Computed values

Zr2CuGe2 (C2/m) / DFT-r2SCAN / germanium 4p occupation number per atom: 3.1 / mean energy of the filled germanium 4p states measured from the Fermi level: -3.47 eV
C10H20CuN2O6 (P21/c) / r2SCAN+rVV10 / carbon 2p occupation number per atom: 2.6 / band center ε_2p − E<sub>VBM</sub> of occupied C states: -5.64 eV / oxygen 2p occupation number per atom: 4.7 / band center ε_2p − E<sub>VBM</sub> of occupied O states: -4.20 eV
Ti2PdC (P63/mmc) / DFT-r2SCAN / titanium 3d occupation number per atom: 2.8 / mean energy of the filled titanium 3d states measured from the Fermi level: -2.60 eV / palladium 4d occupation number per atom: 9.3 / mean energy of the filled palladium 4d states measured from the Fermi level: -3.50 eV / carbon 2p occupation number per atom: 3.3 / mean energy of the filled carbon 2p states measured from the Fermi level: -3.65 eV
Y<sub>3</sub>Au<sub>3</sub>Sb<sub>4</sub> (I-43d) / DFT-r2SCAN / antimony 5p occupation number per atom: 3.8 / band center ε_5p − E<sub>VBM</sub> of occupied Sb states: -2.68 eV